First-principles data

We ran r2SCAN+rVV10 on the Ga1 S9 Y5(010) surface [P1̄] (outermost layer a half-occupied layer of S, subsurface S) and found that its surface energy per unit area is 0.96 J/m^2. We ran r2SCAN with HSE06 band edges on a Sc_Ta center in B-Ta₂O₅ (remark: further charges may be stable) and found that its PL band width W(300 K) for electron capture by the -1 state is 0.74 eV.